1. boron nitride (BN) (space group Fmm2), 2D slab, 4L: rev-vdW-DF2 cleaving energy 0.37 J m-2
2. ZnGa2S4 (space group R-3m), sheet, 2 layers: r²SCAN+D3(BJ) cleaving energy 0.27 J m-2
3. orthorhombic tin(II) selenide (space group Pnma), 2D slab, 3L: rev-vdW-DF2 cleaving energy 0.47 J m-2
4. BiSb3Se6 (space group Cm), 2D slab, 1L: r²SCAN+D3(BJ) cleaving energy 0.32 J m-2
5. platinum(IV) sulfide (PtS2) (space group P-3m1), 2D slab, 4L: SevenNet-0+D3(BJ) (machine-learned potential) cleaving energy 0.63 J m-2
6. WSSe (space group P-3m1), 2D slab, 2L: DFT-LDA cleaving energy 0.21 J m-2
7. Sb2SeTe2 (space group R3m), sheet, 3 layers: r²SCAN+D3(BJ) cleaving energy 0.39 J m-2
8. 4H-tin(IV) sulfide (space group P6_3mc), 2D slab, 3L: r²SCAN+D3(BJ) cleaving energy 0.30 J m-2
9. indium(II) sulfide (InS) (space group R3m), 2D slab, 2L: PET-MAD-S 1.6+D3(BJ) (machine-learned potential) cleaving energy 0.32 J m-2
10. 24H-cadmium(II) iodide, 2D slab, 2L: r²SCAN+D3(BJ) cleaving energy 0.19 J m-2
11. MgSn5O6 (space group Pm), 2D slab, 2L: MACE-MPA-0+D3(BJ) (machine-learned potential) cleaving energy 0.58 J m-2
12. TiSnS4 (space group C2/m), 2D slab, 1L: optB88-vdW cleaving energy 0.39 J m-2